Simulation summary

Task: estimate the DFT (PBE) result for Sn2NiCu3Ag2 (space group Pm, monoclinic).
Answer: heat of formation 0.03 eV/atom

Q: What does DFT (PBE) give for zincblende gallium phosphide (space group F-43m, cubic) (+2.4% equibiaxial strain in (001), other strain components zero) (remark: doubtful)?
A: The total (electronic + ionic) dielectric constant is 13.9.
Measurements on unstrained GaP (cubic, F-43m) find a static permittivity of 11.1.

Task: estimate the DFT (PBEsol) result for lanthanum lutetium oxide (space group P3m1, trigonal) (under uniaxial strain of +2% in the [0001] direction, other dimensions fixed).
Answer: min. optical phonon freq. at Γ (imag. as negative) 95.23 cm⁻¹, mean electronic dielectric constant ε∞ 4.739, directionally averaged long-wavelength refractive index 2.177 and birefringence (ne − no) -0.040

Task: estimate the DFT (PBEsol) result for LuGaO3 (space group P63/mmc) (+0.5% biaxial strain in the (0001) plane).
Answer: min. optical phonon freq. at Γ (imag. as negative) 70.39 cm⁻¹